[PBE] Sn₅SiGe₆ (space group P3m1), neutral vacant Ge site (site 4 of 6), periodic cell with 36 atoms: net spin moment of the cell = 0.001 μB, largest spin moment on one atom = 0.000 μB
[LDA] Ga₂CS (space group R3m), neutral vacant Ga site (3-fold site), periodic cell with 28 atoms: net spin moment of the cell = 2.946 μB, largest spin moment on one atom = 0.761 μB
[LDA] B₂NP (space group R3m), neutral B antisite on the P site, periodic cell with 52 atoms (remark: doubtful): net spin moment of the cell = 0.103 μB, largest spin moment on one atom = 0.024 μB
[PBE] HfSiC₂ (space group P3m1), Ga-on-Si substitution (site 1 of 2), x_Ga = 25% (remark: doubtful): net spin moment of the cell = 0.318 μB, largest spin moment on one atom = 0.084 μB
[PBEsol] ZnLi₂Cl₄ (space group I4₁/amd), Se-on-Cl substitution, 1 in every 16 substituted (remark: doubtful): net spin moment of the cell = 1 μB, largest spin moment on one atom = 0.348 μB
[LDA] AlGa₂In₂N₅ (space group R3m), neutral vacant Ga site (site 2 of 2), periodic cell with 40 atoms (remark: doubtful): net spin moment of the cell = 0.123 μB, largest spin moment on one atom = 0.008 μB
[rev-vdW-DF2+U] hexagonal perovskite NiRbCl₃, neutral vacant Ni site, periodic cell with 30 atoms: net spin moment of the cell = 8 μB, largest spin moment on one atom = 1.690 μB
[r²SCAN] GeSi₁₁ (space group Cm), neutral vacant Si site (site 9 of 11), periodic cell with 36 atoms (remark: doubtful): net spin moment of the cell = 0.500 μB, largest spin moment on one atom = 0.138 μB
[PBE] ferroelectric TaLiO₃ (space group R3c), Hg-on-Li substitution, 1 in every 14 substituted: net spin moment of the cell = 1 μB, largest spin moment on one atom = 0.198 μB
[PBE] NiBi2TiS6 (space group R3), Hg substituting for Bi (site 2 of 2), 1 in 8 (remark: not the ground state): net spin moment of the cell = 7 μB, largest spin moment on one atom = 1.062 μB
[LDA] ZrGeO₄ (space group F222), N-on-O substitution (3-fold site), ε_biaxial = +1.5%, strain plane (110) in the ordered-cell basis, doping level 1/20: net spin moment of the cell = 1 μB, largest spin moment on one atom = 0.380 μB
[PBE] AlF3 (space group Cmcm), Cd substituting for Al (site 1 of 2), 1 in 6: net spin moment of the cell = 1 μB, largest spin moment on one atom = 0.137 μB